ordered Ba0.5Ca1.5Rh3Cu in #160 | r²SCAN+SOC | DOS near E_F (about ±0.4 eV) 0.868 states/eV per atom
V3W6Mo2 in #12 | DFT-r2SCAN | DOS near E_F (about ±0.4 eV) 0.489 states/eV per atom
ordered Ta1.5Nb0.5Ru in #6 | DFT-r2SCAN | DOS near E_F (about ±0.4 eV) 0.780 states/eV per atom
ordered MoReS2.5Te0.5Se in #6 | HSE06+D3(BJ) | DOS near E_F (about ±0.4 eV) 0.308 states/eV per atom
Sr2Cu2O5 in #55, -1% uniaxial deformation along [001] | AM05 | DOS near E_F (about ±0.4 eV) 0.581 states/eV per atom
Ba4NiBiO8 in #65 | AM05 | DOS near E_F (about ±0.4 eV) 0.346 states/eV per atom
TaSn3S5Te3 in #156 | SCAN+rVV10 | DOS near E_F (about ±0.4 eV) 0.536 states/eV per atom
CrGeO4 in #113 | vdW-DF-cx | DOS near E_F (about ±0.4 eV) 0.201 states/eV per atom | DOS spin polarization near E_F 99.60 % | maximum atom-resolved spin moment 1.984 Bohr magnetons
Sc6Ru4FeCo in #123, +3% uniaxial deformation along [100] | AM05 | DOS near E_F (about ±0.4 eV) 0.915 states/eV per atom | DOS spin polarization near E_F -20.95 % | maximum atom-resolved spin moment 1.739 Bohr magnetons
TaNb2Mn3 in #123 | MS-PBEl | DOS near E_F (about ±0.4 eV) 0.325 states/eV per atom
In2BiS4 in #74, +4.5% [010] uniaxial strain, lateral dimensions fixed | DFT-r2SCAN (remark: doubtful: the average over energy may be far from the value at the Fermi level itself, and can even change the other way) | DOS near E_F (about ±0.4 eV) 0.254 states/eV per atom
HfFe2Pd9 in #123, +2% isotropic strain within the (110) plane | DFT-HSE06 | DOS near E_F (about ±0.4 eV) 0.319 states/eV per atom | DOS spin polarization near E_F -15.96 % | maximum atom-resolved spin moment 3.901 Bohr magnetons
NbGeC2 in P3m1, -1% biaxial strain in the (0001) plane | DFT-PBEsol | DOS near E_F (about ±0.4 eV) 0.339 states/eV per atom | E_strained − E_unstrained 3.179 meV per atom | average in-plane stress (tensile positive) -3.801 GPa
AlCu11 in #12 | r²SCAN+rVV10 | DOS near E_F (about ±0.4 eV) 0.285 states/eV per atom
Nb8CuNi3 in #12 | MS-PBEl | DOS near E_F (about ±0.4 eV) 0.791 states/eV per atom
BaAu2 in #74, with the lattice vectors of BaHg2 | r²SCAN+SOC | DOS near E_F (about ±0.4 eV) 0.346 states/eV per atom